DFT results

* O diffusion into the Si-terminated (112) surface of tetragonal MoSi₂, 1.2 O atoms/nm², from its most stable site up to 2.15 Å deep to that 2.15 to 4.3 Å deep: BEEF-vdW on rescaled rev-vdW-DF2 geometries (remark: not checked against measurements) zero-point-exclusive overall barrier height 1.27 eV
* the gas-phase dissociation SnH(OMe)3 → Sn(OMe)3 + H: r²SCAN-D4//ωB97X-D3(BJ) (remark: not checked against measurements) bond strength (BDE, 0 K) 2.74 eV
* non-crystalline In–Ga–Zn oxide with [In]:[Ga]:[Zn] = 4:1:1, O atom (bonded to 2 In, 1 Ga and 1 Zn; 2.61 Å from the defect) at an O vacancy holding two H (charge 0; as two H on metals; the missing O was bonded to 2 In, 1 Ga and 1 Zn; nearest metals Ga at 2.0 Å, In at 2.4 Å, Zn at 2.4 Å, In at 2.5 Å and In at 3.2 Å): r2SCAN (remark: not checked against measurements; a learned potential made the glass; with the core hole its sign may differ) O 1s binding energy shift in the initial-state approximation, relative to the O mean in the pristine film 0.62 eV, initial-state O 1s core-level binding energy shift relative to the same atom in the defect-free structure 0.06 eV
* pristine (111) facet of Cu, ordered monolayer of the amine C6H7N (R-NH2 → RNH2*, R = phenyl), 4.55 molecules per nm², 2 per cell: rev-vdW-DF2 (remark: not checked against measurements; not every molecule is bonded to the surface) grafting energy per molecule from the vapour onto the ungrafted surface (favourable when negative) -0.84 eV, reaction energy per unit area relative to the uncoated surface and gas-phase molecules (negative = favorable) -3.8 eV/nm²
* iPrOH adsorbed on bare TiN(111), ending in Ti, coverage 1.08 per nm², intact: r²SCAN+rVV10 (remark: the slab's magnetism is unchecked; the slab's magnetism is probably much exaggerated; at best metastable, as a reacted form is lower in r2SCAN+rVV10) net Bader charge of the adsorbate -0.18 e, adsorbate-induced work function change -1.17 eV, absolute Hirshfeld spin moment of the adsorbate 0.13 μB
* gas-phase dissociative ionization e⁻ + GaMe(NHMe) → Ga(NHMe) + CH3⁺ + 2 e⁻: r²SCAN-D4//ωB97X-D3(BJ) (remark: not checked against measurements) 0 K thermochemical limit for the reaction 11.29 eV
* (110)-oriented MgF₂ surface, reaction Mg(acac)2* → Mg vacancy + Mg(acac)2(g) at a top Mg atom (originally bonded to 5 F), 1.58 nm² cell: r²SCAN+rVV10 (remark: not checked against measurements; a state may be metastable) E_des of the etch product 4.75 eV
* non-crystalline In–Ga–Zn oxide with [In]:[Ga]:[Zn] = 1:3:6, Zn atom (bonded to 4 O at 1.92 to 2.03 Å), defect-free, quenched sample 2: r²SCAN with semicore states (remark: such values missed their lab check; a learned potential made the glass) C_Q (e²qQ/h) of ⁶⁷Zn -17.2 MHz
* low-density a-InGaZnO₄ model with ρ = 5.24 g·cm⁻³, In atom (bonded to 5 O; 3.47 Å from the defect) at interstitial H (charge +1; as a hydroxyl; nearest metals In at 2.6 Å, In at 2.6 Å, In at 2.9 Å, Ga at 3.1 Å and In at 3.1 Å): LAK on r²SCAN geometries (remark: such values missed their lab check, which had only other elements; a learned potential made the glass) quadrupole coupling constant C_Q of ¹¹⁵In -282 MHz
* Al(CH3CH(CH2)CH3)2F adsorbed on Al-terminated Al3Ta(110): rev-vdW-DF2 (remark: this method missed its lab check on binding energies) adsorption free energy in the harmonic approximation at 200 °C and 10 Pa -0.43 eV, adsorption free energy in the harmonic approximation at 300 °C and 10 Pa -0.12 eV, adsorption free energy in the harmonic approximation at 400 °C and 10 Pa 0.19 eV
* wurtzite-type GaN with magnesium substituted on 16.7% and hafnium on 16.7% of the cation sites, (0001) film at +2% biaxial strain, one quasi-random Ga32Mg8Hf8N48 cell: r²SCAN+rVV10 (remark: not checked against measurements) kt2 (electromechanical coupling) 17.9 %
* gas-phase dissociation MgCp2 → MgCp + Cp: ωB97M-V//ωB97X-D3(BJ) (remark: not checked against measurements) bond strength (BDE, 0 K) 3.53 eV